- In2VFCl4 (space group P4/mmm, #123): MACE-MPA-0 (machine-learned potential) mean atomic volume 27.9 A^3/atom
- Zn2Ga (space group I4/mmm, #139): PBEsol N(E) within ~0.4 eV of EF 0.266 states/eV per atom
- Pb2HgO2Cl2 (space group C2/m, #12): LDA calculated energy band gap 2.06 eV
- YTeO (space group Cmce, #64): SevenNet-0 (machine-learned potential) enthalpy of formation -2.38 eV per atom
- CaSn2, (10-10)-oriented slab, thickness ≈ 12 Å, Ge substituted for the outermost Sn: TASK N(E) within ~0.2 eV of EF 0.451 states/eV per atom
- Hf3Al2 (space group P42/mnm, #136): r²SCAN+SOC (remark: doubtful: it includes the strain energy of another functional's geometry) enthalpy of formation -0.38 eV per atom
- MnPt5Ni6 (space group Cmmm, #65), (010) surface, 11.2 Å thick film: r2SCAN (remark: doubtful) specific surface energy 2.13 J/m²
- NbW2 (space group P-3m1, #164), (10-10) surface, 3.9 Å thick film: rev-vdW-DF2 workfunction 4.56 eV
- LaTl5Te4 (space group C2/m), (100) surface, 9.9 Å film: MACE-MPA-0 (machine-learned potential) specific surface energy 0.06 J/m²
- Ti3Bi (space group C2), neutral Ti interstitial, 32-atom cell, Ti-rich: r²SCAN+D3(BJ) ΔEf 1.61 eV
- Ta2NiS4 (space group P-3m1, #164), isolated sheet, 1 monolayer: v2-sregTM workfunction 5.81 eV
- Mn3Co (space group I4/mmm, #139), neutral cobalt vacancy defect, 32 atoms/cell: PBEsol (remark: doubtful) N(E) within ~0.4 eV of EF 1.160 states/eV per atom, DOS spin polarization near EF 11.48 %, total spin magnetic moment of the cell 5.266 μB, maximum spin magnetic moment on a single atom 1.768 μB
- Co2Pt2Cu (space group Imm2, #44), (110) surface, 8.5 Å thick film: HISS calculated energy band gap 0.00 eV
- La6IrCoPt2 (space group R3): r²SCAN+SOC N(E) within ~0.4 eV of EF 0.770 states/eV per atom
- Rb2TiCl4Br2 (space group I4/mmm, #139): MS-PBEl (remark: doubtful) hole effective mass mh* harmonically averaged over directions 1.625 m0
- CsRbBr2F2 (space group I4mm, #107), (100) surface, 4.2 Å thick film: PBEsol specific surface energy 0.19 J/m²